With SevenNet-0 (machine-learned potential), we obtain for FeRuPtAu5 (space group Pmm2) (remark: doubtful: it relaxed to a cell whose proportions differ from the given one's by over 8%; without LO-TO splitting) an ω_max(Γ) of 190 cm^-1. Calculations on MgPbMn2Te4 (space group R3m, No. 160) with DFT (PBEsol) (remark: not the ground state; without LO-TO splitting) yield an ω_max(Γ) of 247 cm^-1.